{"compound": "reaction Rh(MeCp)* + H* → Rh* + MeCpH* on Rh(111)", "system": "MeCpH: 1-methylcyclopentadiene", "method": "r2SCAN+rVV10//rev-vdW-DF2", "remark": "the same calculation in rev-vdW-DF2 missed its lab check; the saddle is only one stage's, and another may be higher; DFT didn't follow the whole path; the slab's lower magnetic state isn't used", "transition-state energy relative to the separately adsorbed reactants [eV]": 1.19}
{"compound": "CHCCHCHCHC* → CCHCHCHC* + CH* on Cu(111)", "method": "r2SCAN+rVV10//rev-vdW-DF2", "remark": "not checked against measurements", "reaction energy with each species adsorbed separately [eV]": 1.26}
{"compound": "fluorine substituting for oxygen in amorphous InGaZnO4 generated with a cooling rate of 270 K/ps", "system": "EF − E_CBM = 0, vs. ½F2 and ½O2", "method": "hybrid DFT (HSE06)", "remark": "a learned potential made the glass; not checked against measurements; some of its traps are shallow in r2SCAN, and may ionise in a larger cell", "std. dev. of formation energy over sites, q = -1 [eV]": 0.44}
{"compound": "rearranged form of amorphous SiO2 with free OH, after adsorbing 2.8 HF per nm²", "system": "removal of one surface atom as H2O(g), 1.45 nm² cell", "method": "rev-vdW-DF2//r2SCAN+rVV10", "remark": "not checked against measurements; a rebuilt layer, which a real surface needn't reach; an upper bound; one patch of a glass that a learned potential made", "energy of removal at the most favourable site found, using surface ligands where any are needed [eV]": 0.52}
{"compound": "reaction RuCp2* + H* → Ru(Cp)* + CpH* on Ru(0001) precovered with 7.5 H per nm²", "system": "lateral cell area: 1.59 nm²", "method": "harmonic transition-state theory on rev-vdW-DF2", "remark": "this method missed its lab check on clean surfaces' barriers; the path may rise further; only an estimate, as no saddle converged; may be too fast, as any rise to the separated fragments isn't counted", "log10 k_fwd (s⁻¹ per site, unit coverages) at 200 °C": -7.9, "log10 k_fwd (s⁻¹ per site, unit coverages) at 300 °C": -4.3, "log10 k_fwd (s⁻¹ per site, unit coverages) at 400 °C": -1.7}
{"compound": "splitting of chemisorbed CH3CHC into adsorbed CH2CHC and a hydrogen adatom on Si-terminated C54-type TiSi2(111)", "method": "harmonic transition-state theory on r2SCAN+rVV10//rev-vdW-DF2", "remark": "the same calculation in rev-vdW-DF2 missed its lab check on barriers", "log10(kf/s⁻¹) at 200 °C": 0.6, "log10(kf/s⁻¹) at 300 °C": 2.8, "log10(kf/s⁻¹) at 400 °C": 4.3, "log10 of the reverse reaction rate per site in s⁻¹ at unit coverages and 300 °C": 5.1}
{"compound": "elementary step MoOCl* + * → MoO* + Cl* on Mo3Si(110) with Si termination", "method": "RPBE//rev-vdW-DF2", "remark": "this method puts whole depositions too far uphill", "reaction energy with each species adsorbed separately [eV]": 0.63}
{"compound": "copper dialuminide", "space_group": "I4/mcm", "system": "bound O–vacancy pair, with the vacancy on the Al site,, oxygen with 3 Al in its first coordination shell", "method": "DFT (r2SCAN)", "lowest of the three local vibrational mode energies of O (host atoms fixed) [meV]": 36, "second-lowest of the three local vibrational mode energies of O (host atoms fixed) [meV]": 65, "energy of the highest of the three local vibrational modes of O in a frozen host lattice [meV]": 71}